Computed values

compound & space group & system & functional & E$_{vac}$ − E$_{F}$ [eV] \\
\hline
CoTe & P4/nmm, No. 129 & (001) slab, no spin & LDA & 4.3 \\
TaPtSi & Pnma, No. 62 & (001) slab & r2SCAN & 4.7 \\